formula; symmetry; system; functional; remark; result; experiment
SO3; R-3c; -; r²SCAN+rVV10; -; "modulus of rigidity (G) 234 GPa; modulus of elasticity 512 GPa"; -
Ir7MnLa16O48; P-1; -; DFT-r2SCAN; -; ΔE_f -2.50 eV/atom; -
RuO4; I-43m; -; DFT-PBEsol; -; total magnetic moment per atom 0.00 μ_B/atom; -
CuCdAlS3; Cm; -; DFT-r2SCAN; -; minimum site-exchange energy of two unlike atoms 0.28 eV; -
Cu3Pt2RhTe6; P-31m; -; r²SCAN+D4; -; "modulus of rigidity (G) 30 GPa; modulus of elasticity 79 GPa"; -
MoAs2Te2; P3; -; optB86b-vdW; -; "crystal density 6.17 g/cm3; ΔE vs. competing phases 42 meV atom⁻¹"; -
ZnCaF4; I4_1/a; -; r²SCAN+rVV10; -; calculated minimum direct energy gap 6.04 eV; -
Zr3Ru4Bi; P4/mmm; (100) surface; RPBE; -; DFT-RPBE adsorption energy E_ad of molecularly adsorbed N2 -0.89 eV; -
Re2Pt2N; P63/mmc; -; DFT-r2SCAN; -; mean atomic volume 13.0 Å³ per atom; -
Sr4GeO3; Cmcm; -; DFT-r2SCAN; -; "modulus of rigidity (G) 33 GPa; modulus of elasticity 85 GPa"; -
Cu7Hf16N16Se12; R3m; -; DFT-r2SCAN; -; "crystal density 9.57 g/cm3; atomisation energy per atom 6.09 eV/atom; D(E_F) 0.115 per eV per atom"; -
AlCoBeO4; P4_122; -; DFT-r2SCAN; -; calculated bandgap 2.16 eV; -
wolframite-type VInO4; P2/c; -; DFT-r2SCAN; -; "crystal density 5.79 g/cm3; ΔE vs. competing phases 56 meV atom⁻¹; atomisation energy per atom 5.28 eV/atom"; VInO4 (phase not stated): density = 4.61 g/cm³ (crystalline phase)
Ru2V2Ti(107) surface; I4/mmm; -; DFT-r2SCAN; -; surface energy 2.90 J m-2; -
AlCo7O12; R-3; -; DFT-r2SCAN; -; total magnetic moment per atom 0.00 μ_B/atom; -
ScRh2Ga; Fm-3m; (110) surface; DFT-r2SCAN; -; surface energy 1.84 J m-2; -
Ta4B2C3; P-6m2; rich: C; DFT-r2SCAN; -; "surface energy of the most stable facet and termination in the C-rich limit 2.35 J m-2; C-rich-limit work function ϕ of the energetically favoured termination of the easiest-to-form face 6.32 eV"; -
Bi2Ge2S5; P-3m1; -; the study of doping limits (r²SCAN+rVV10, against HSE06's band edges); -; lowest Fermi level attainable by p-type doping, referenced to the VBM 0.78 eV; -
Nb7BiBa8K8S32; Pm; -; HSEsol; -; calculated bandgap 2.17 eV; -
Fe4Pt3Au; P4/mmm; -; DFT-r2SCAN; -; "modulus of rigidity (G) 87 GPa; modulus of elasticity 228 GPa"; -
antiperovskite SnBa3O; -; -; the RPA on formation and cohesion (on r²SCAN's orbitals); -; RPA cohesive energy 3.84 eV/atom; -
TiMgO3(11-1) surface; P2_1/c; -; DFT-r2SCAN; -; surface energy 1.19 J m-2; -
Ta3SiB4; Pmmm; -; a learned potential; -; ΔE from this crystal to the lowest-energy alternative found by structure search (both optimized with a machine-learned interatomic potential) -95 meV atom⁻¹; -
CuNiTh; Pnma; -; DFT-PBEsol; -; total magnetic moment per atom 0.00 μ_B/atom; -
MoS2; C2/m; -; DFT-HSE06; -; calculated bandgap 0.00 eV; -
SnCa2Te3; I4/mmm; -; DFT-r2SCAN; -; total magnetic moment per atom 0.00 μ_B/atom; -
Zr3ScN; Pm-3m; -; DFT-r2SCAN; -; mean atomic volume 19.1 Å³ per atom; -
V2Er2O7; Fd-3m; -; DFT-HSE06; 4f moments left out; "maximum on-site magnetic moment 0.82 μ_B; saturation magnetisation μ_0M_s 0.19 T; energy by which FM order is favored over the best competing order 5 meV per magnetic atom"; -
AlGaNa2Te4(301) surface; I-42m; -; r²SCAN+rVV10; -; surface energy 0.38 J m-2; -
Cu9Mg10Si2; Fmm2; -; DFT-r2SCAN; -; mean atomic volume 15.5 Å³ per atom; -
ScGaO3; C2/m; -; DFT-r2SCAN; -; compression modulus 161 GPa; -
Mo5N6; P63/mcm; (11-20) surface; DFT-r2SCAN; -; E_vac − E_F 3.95 eV; -